Calculated properties

According to PBEsol, Mg₂Zn₅O₇ (#160) has a harmonic mean of the directional hole effective masses of 0.703 m₀, a GH of 41.33 GPa, an aggregate Young's modulus Y (VRH) of 112.7 GPa, a C11 of 213.6 GPa and a C12 of 109.1 GPa.
At the rVV10 level, NbSe₂IBr (#2) (remark: doubtful) shows a harmonic mean of the directional hole effective masses of 1.429 m₀.
According to r²SCAN, MgZn₄Te₂Se₃ (#8) (remark: doubtful: two programs disagree under PBEsol) has a harmonic mean of the directional hole effective masses of 0.424 m₀.
At the LDA level, K₂ScSbTe₄ (#10) (remark: doubtful) shows a harmonic mean of the directional hole effective masses of 0.543 m₀.
At the r²SCAN level, SrCdF₄ (#88) (remark: doubtful) shows a harmonic mean of the directional hole effective masses of 2.914 m₀.
At the LDA level, Li₆SbAs (#129) (2 + 2 superlattice) shows a harmonic mean of the directional hole effective masses of 0.312 m₀.
At the vdW-DF-cx level, Zr2TeSe6 (C2/m) shows a harmonic mean of the directional hole effective masses of 0.694 m₀.
As measured, InCuS2 (roquesite, I-42d) has a hole mass of 1.3 m_e (Hall effect). According to r2SCAN+D3(BJ), CuAu-ordered InCuS₂ (#115) has a harmonic mean of the directional hole effective masses of 0.239 m₀.